DFT results

NaIr4CdSi4 (space group P4/mmm, No. 123) | DFT-r2SCAN | theoretical density 10.44 g/cm3 | ΔE vs. competing phases 32 meV/atom | cohesive energy 5.50 eV atom⁻¹ | density of states at the Fermi level 0.32 per eV per atom
Li2MoF6 (space group P42/mnm) | DFT-PBE | theoretical density 3.53 g/cm3 | ΔE vs. competing phases -12 meV/atom | cohesive energy 4.52 eV atom⁻¹ | density of states at the Fermi level 0.53 per eV per atom
CsFeOSe (space group Ima2, No. 46) | DFT-r2SCAN | theoretical density 4.76 g/cm3 | ΔE vs. competing phases -1 meV/atom | cohesive energy 4.07 eV atom⁻¹
BaOs2O6 (space group P6_3/mcm, No. 193) | DFT-r2SCAN | theoretical density 7.44 g/cm3 | ΔE vs. competing phases 29 meV/atom | cohesive energy 5.59 eV atom⁻¹
LuFe4As2 (space group P42/mnm) | DFT-r2SCAN | theoretical density 8.76 g/cm3 | cohesive energy 4.51 eV atom⁻¹ | density of states at the Fermi level 0.436 per eV per atom
GdPdGa2 (space group Cmcm) | DFT-PBE | theoretical density 8.76 g/cm3 | ΔE vs. competing phases -26 meV/atom | cohesive energy 3.95 eV atom⁻¹ | density of states at the Fermi level 0.51 per eV per atom
LuCoB4 (space group Cmcm, No. 63) | DFT-r2SCAN | theoretical density 8.64 g/cm3 | ΔE vs. competing phases 48 meV/atom | cohesive energy 6.22 eV atom⁻¹ | density of states at the Fermi level 0.24 per eV per atom
TlSb (space group P2_1/c, No. 14) | r²SCAN+rVV10 | theoretical density 8.44 g/cm3 | cohesive energy 2.55 eV atom⁻¹ | density of states at the Fermi level 0.15 per eV per atom